DFT results

At the RPBE level, an unsaturated bond on a Ga atom bonded to three As atoms, close to the interface of Al2O3 on In0.5Ga0.5As(110) (1.2 Å into the In0.5Ga0.5As from interface 1, the upper (110) face of In0.5Ga0.5As against Al2O3, total charge 0, reaction: Ga• + NH3 → Ga-NH2 + H) (remark: one path at one site in one model; the released atom ends up bonded, not free; not checked against measurements) shows an energy of the initial state relative to the neutral dangling bond alone and NH3 in the gas of 0.81 eV and an energy of the transition state relative to the neutral dangling bond alone and NH3 in the gas of 1.83 eV.